First-principles data

Formula	Symmetry	System	Theory	Remark	Result
Co<sub>2</sub>Cr	P6<sub>3</sub>/mmc, no. 194	-	DFT-LDA	-	energy of formation 0.01 eV per atom
LiRuF6	P312	-	DFT (r2SCAN)	-	mean electron mass 5.95 electron masses
Mn3Pt2	P4/mmm	+2% uniaxial strain along [100]	WC	not the ground state; doubtful	density of states within about 0.2 eV of the Fermi level 0.689 states/eV per atom; spin polarisation near the Fermi level 10.64 %; largest spin moment on one atom 3.872 μB
HfRuTe	F-43m	-	HSE12	-	theoretical band gap 1.00 eV
CaSr<sub>2</sub>O<sub>3</sub>	P-3m1, no. 164	+1% biaxial strain in the (0001) plane, other dimensions held	PET-OMat-S (machine-learned potential)	without LO-TO splitting	top optical phonon 439 cm⁻¹
Ag<sub>2</sub>BaS<sub>2</sub>	I4/mmm, no. 139	-	DFT (PBEsol)	-	theoretical band gap 0.89 eV
LaAl2Ge2	P-3m1	-	DFT (r2SCAN)	-	density of states within about 0.2 eV of the Fermi level 0.354 states/eV per atom
ordered MgS<sub>0.4</sub>Te<sub>0.6</sub>	I-4m2, no. 119	-	PBEsol+D3(BJ)	-	volume 27.3 Å³ per atom